* reduced-density amorphous InGaZnO4 (ρ = 5.24 g cm⁻³), H atom (neighbours Ga at 1.57 Å (which has 3 O); nearest O at 2.76 and 2.80 Å) at an O vacancy holding one H (charge +1; as H on metal; the missing O was bonded to 2 Ga and 1 Zn; nearest metals Ga at 1.9 Å, Zn at 2.7 Å, Ga at 3.1 Å, Zn at 3.2 Å and Ga at 3.3 Å): r²SCAN (remark: such values missed their lab check, which had only other elements; a learned potential made the glass) electric quadrupole coupling constant C_Q of the ²H nucleus 0.074 MHz, asymmetry parameter of the nuclear quadrupole interaction 0.03